Computed values

ScTe4 (scandium telluride) (P4/mcc, No. 124) by GGA-PBEsol (remark: without LO-TO splitting) => top optical phonon 232 cm-1